Computed values

Bi<sub>2</sub>SbAs<sub>5</sub>Te<sub>6</sub> (space group Pm) was studied in SCAN+rVV10 (remark: doubtful: it relaxed to a cell whose proportions differ from the given one's by over 8%), where its formation energy equals 0.01 eV per atom.

Within DFT-PBEsol, Hf<sub>2</sub>ZrRu<sub>3</sub>Ge<sub>2</sub>Si (space group Amm2) is found to have a formation energy of -0.90 eV per atom.

Within MACE-MPA-0 (machine-learned potential), a neutral cadmium interstitial (Cd<sub>i</sub>) in CdIn<sub>2</sub>GeN<sub>4</sub> (space group I-42m) (32-atom cell, from the pure elements) is found to have a formation energy of 4.01 eV.

Within rMS-RPBEl, the WVO<sub>4</sub>(001) surface (space group P-42<sub>1</sub>m) (11.1 Å film) is found to have a net magnetic moment of 0.33 μB per atom.

Niobium at the tin position (NbSn) in wurtz-stannite Ag<sub>2</sub>CdSnS<sub>4</sub> (1 in 4) was studied in DFT-r2SCAN, where its net spin moment of the cell equals 0.926 μB and its largest spin moment on one atom equals 0.568 μB.

P substituting for S (site 2 of 3) in Cd3Zn2S5 (space group C2) (10% P) was studied in DFT-HSE06, where its calculated widest gap near the Fermi level equals 2.107 eV and its calculated gap between filled and empty levels equals 0.000 eV.

Within GAM, the In<sub>2</sub>MnTeO<sub>8</sub>(100) surface (space group Cmmm) (9.9 Å film) is found to have a largest spin moment on one atom of 3.104 μB.

Within DFT-r2SCAN, Zr substituting for Ca (8-fold site) in Ca3RhZn3 (space group P-1) (1 in 12) (remark: doubtful: it includes the strain energy of another functional's geometry) is found to have a substitution energy of 0.16 eV.

Within TM, Au<sub>5</sub>Zn<sub>2</sub>Al<sub>2</sub> (space group C2/m) (remark: doubtful: it includes the strain energy of another functional's geometry) is found to have a formation energy of -0.20 eV per atom.

Within MS0, the (100) surface of FrCuO (space group Cmcm) (15.2 Å film) is found to have an electron affinity of 1.40 eV.

Mn substituting for Ru (site 3 of 4) in Ba2Ru7O18 (space group P-1) (1 in 7) was studied in DFT-HSE06 (remark: doubtful), where its net spin moment of the cell equals 5 μB and its largest spin moment on one atom equals 2.932 μB.

A neutral tungsten-on-zinc antisite (WZn) in WPd<sub>6</sub>Zn (space group P4/mmm) (32-atom cell, from the pure elements) was studied in BLYP (remark: doubtful: it includes the strain energy of another functional's geometry), where its formation energy equals 3.03 eV.